{"compound": "monoclinic SbSc5Se5", "space_group": "C2/m, monoclinic", "method": "the Boltzmann equation for a metal (r2SCAN, scaled by Ziman's formula, with PBEsol's spin-orbit correction)", "Ziman resistivity ρ_e-ph at T = 77 K (r²SCAN plus SOC correction, if any) [uOhm cm]": 4.82}
{"compound": "Sc3Hf2N4", "space_group": "C2/m", "method": "the Boltzmann equation for a metal (r2SCAN, scaled by Ziman's formula, with PBEsol's spin-orbit correction)", "Ziman resistivity ρ_e-ph at T = 77 K (r²SCAN plus SOC correction, if any) [uOhm cm]": 4.89}
{"compound": "Hf2CoIn", "space_group": "C2/m", "method": "the Boltzmann equation for a metal (r2SCAN, scaled by Ziman's formula, with PBEsol's spin-orbit correction)", "Ziman resistivity ρ_e-ph at T = 77 K (r²SCAN plus SOC correction, if any) [uOhm cm]": 15.96}
{"compound": "rhombohedral SnV8", "space_group": "R-3, rhombohedral", "system": "spin-orbit: if heavy", "method": "the Boltzmann equation for a metal (r2SCAN, scaled by Ziman's formula, with PBEsol's spin-orbit correction)", "Ziman resistivity ρ_e-ph at T = 77 K (r²SCAN plus SOC correction, if any) [uOhm cm]": 18.44}